Simulation summary

| compound | symmetry | theory | bulk modulus [GPa] |
|---|---|---|---|
| NbHf$_{3}$CN$_{3}$ | Amm2 | MACE-MPA-0 (machine-learned potential) | 276 |
| ZnCd$_{4}$Te$_{5}$ | I$\bar{4}$m2 | Stillinger-Weber (force field) | 45 |